| formula | symmetry | theory | surface formation energy [J/m2] |
|---|---|---|---|
| (1 0 2)-oriented Hf10C6As5 surface | P2/m | DFT-r2SCAN | 1.45 |